Calculated properties

According to DFT-r2SCAN, Ga2MoO6 [Pbcn] has a B0 of 208 GPa.
At the r2SCANh level, Hf11MoN16 [P2] shows an E_f of -1.65 eV per atom.